First-principles data

substrate-free ZrO₂ film 6 cation layers thick, cut parallel to the (1̄11) plane of the monoclinic P21/c crystal, clean surfaces, 1 Ca substituting for Zr and 1 O vacancy per 44 Å² cell, dopants in the surface cation layer by LDA on r2SCAN+rVV10 geometries (remark: the same calculation in r2SCAN+rVV10 missed its lab check) -> segregation energy of calcium relative to the middle of the film, negative if favourable -2.066 eV per Ca